Si2N2O (Cmc21), N on O's site, charge +1, Cs symmetry by r2SCAN -> mean separation of the defect's nitrogen atom from 2 neighbouring silicon atoms 1.728 Å, net spin magnetic moment 2 μB